Calculated properties

crystal; symmetry; functional; result
PbGa4O7; C2/c; r2SCAN meta-GGA; "density 5.76 g/cm³; energy above competing phases 25 meV/atom; cohesive energy 4.76 eV/atom"
Ag4BeGa3(SO4)8; P1; r2SCANh; "density 4.03 g/cm³; energy above competing phases 26 meV/atom"